Simulation summary

1. clean Ni(111) surface after uptake of 6.4 H atoms/nm², in-plane supercell area: 0.62 nm2: r²SCAN+rVV10 (remark: from a provisional projection) pre-modification mean ICOHP of the Ni-Ni back bonds that survive, at surface Ni that becomes bonded to 1 added H -1.09 eV, ICOHP_avg,after of retained Ni–Ni back bonds for surface Ni coordinated by 1 added H -1.03 eV